First-principles data

1. double perovskite Ba2ScNbO6, temperature: 300 K: r²SCAN frequency below which phonons contribute 50% of κL 82 1/cm, frequency below which phonons contribute 90% of κL 292 1/cm
2. rhombohedral KV(SO4)2 (space group R-3), temperature: 600 K: r²SCAN+U frequency below which phonons contribute 50% of κL 81 1/cm, frequency below which phonons contribute 90% of κL 399 1/cm
3. orthorhombic SnO2 (space group Pbcn), temperature: 600 K: r²SCAN frequency below which phonons contribute 50% of κL 74 1/cm, frequency below which phonons contribute 90% of κL 192 1/cm
4. tetragonal YAlO2S (space group P4mm), temperature: 600 K: r²SCAN frequency below which phonons contribute 50% of κL 96 1/cm, frequency below which phonons contribute 90% of κL 363 1/cm
5. ScPSe2S2 (space group P-1), at 300 K: r²SCAN+rVV10 frequency below which phonons contribute 50% of κL 33 1/cm, frequency below which phonons contribute 90% of κL 87 1/cm
6. orthorhombic Ca2Si, temperature: 300 K: r²SCAN frequency below which phonons contribute 50% of κL 64 1/cm, frequency below which phonons contribute 90% of κL 188 1/cm
7. monoclinic K2ReI6 (space group P21/c), temperature: 300 K: r²SCAN+rVV10 frequency below which phonons contribute 50% of κL 16 1/cm, frequency below which phonons contribute 90% of κL 70 1/cm
8. orthorhombic AlNbO4 (space group Pbcn), temperature: 600 K: r²SCAN frequency below which phonons contribute 50% of κL 121 1/cm, frequency below which phonons contribute 90% of κL 396 1/cm